monoclinic arsenic triselenide [P2$_{1}$/c, #14], Hf replacing As ($\mathrm{Hf_{As}}$), 4e site, 3-fold Se coordination, ⟨d⟩ = 2.42 Å
functional: DFT-HSE06
remark: a charge may not be stable; this method missed its lab check on levels
zero-phonon line (ZPL) for hole capture at q = 0: 1.41 eV

gas-phase reaction SiMe3(Me-amd) → SiMe3 + Me-amd, Me-amd: N,N'-dimethylacetamidinato
functional: CCSD(T)//PBE0-D3(BJ)
remark: not checked against measurements; the program warned about an electronic state
ΔH$_{diss}$(298 K) of the bond: 419.2 kJ/mol

gas-phase dissociative electron attachment e⁻ + SnMe → Sn⁻ + CH3
functional: r2SCAN-D4//ωB97X-D3(BJ)
remark: not checked against measurements
thermochemical reaction threshold ΔE(0 K): 0.75 eV

zinc-blende GaP [F-43m], interstitial As, in the growth that favours it most, with chemical potentials relative to the elements of 0 eV for As
functional: r2SCAN with HSE06 band edges
remark: a lower state may be missing; not checked against measurements
E$_{form}$ at the VBM (q = 0): 4.34 eV
E$_{form}$ at the VBM (q = -1): 5.69 eV
E$_{form}$ at the VBM (q = -2): 8.47 eV
E$_{form}$ at the VBM (q = -3): 10.18 eV
formation energy (E$_{F}$ = E$_{g}$/2): 4.34 eV

In-Ga-Zn oxide (amorphous, 1:2:1 metal atomic ratio), Ga atom (bonded to 5 O; to 4 O without the defect; 4.00 Å from the defect) at an O vacancy holding one H (charge -1; as H on metal; the missing O was bonded to 2 In and 1 Ga; nearest metals Ga at 1.6 Å, In at 1.9 Å, In at 2.3 Å, In at 3.2 Å and Zn at 3.3 Å)
functional: LAK on r2SCAN geometries
remark: such values missed their lab check; a learned potential made the glass; metals trap two of the electrons, and in HSE06 such forms are almost never as stable as charge +1
quadrupole interaction constant C_Q of the ⁷¹Ga nucleus: -10.2 MHz

a vacancy of Hf beside a vacancy of S in free-standing monolayer 1T-HfS2
functional: r2SCAN+rVV10
remark: one charge is never the lowest in HSE06 (negative U); such values missed their lab check
trap level E$_{t}$ − E$_{v}$ (0/1-): 1.44 eV
trap depth E$_{c}$ − E$_{t}$ (0/1-): 0.19 eV
ε(0/-1) vs. vacuum: -5.27 eV
trap level E$_{t}$ − E$_{v}$ (1-/2-): 1.03 eV
trap depth E$_{c}$ − E$_{t}$ (1-/2-): 0.60 eV
ε(-1/-2) vs. vacuum: -5.68 eV

zinc-blende indium arsenide [F$\bar{4}$3m, #216], Sn replacing In ($\mathrm{Sn_{In}}$)
functional: HSE06 + a hydrogenic model with r2SCAN's band mass
remark: spin-orbit coupling matters here, and is left out; this method missed its lab check
trap level E$_{t}$ − E$_{v}$ (1+/0): 0.43 eV
trap depth E$_{c}$ − E$_{t}$ (1+/0): 0.00 eV

hydroxyl-covered monoclinic HfO$_{2}$($\bar{1}$11) with OH densities of 2.3 nm⁻² (terminal) and 2.3 nm⁻² (bridging), Hf atom (in C12H30HfN3; bonded to 3 N and C, and to 2 O of the surface) of the adsorbed product of the step O-H* + Hf(NEt2)4 → O-Hf(NEt2)3* + HNEt2, surface concentration Γ = 0.76 nm⁻²
functional: HSE06 ΔSCF on r2SCAN+rVV10 geometries
remark: its lab check passed, but had no case like this; the product may have lower forms; less sure for a transition metal in a compound
Hf 4f7/2 CLS relative to the substrate component: -0.65 eV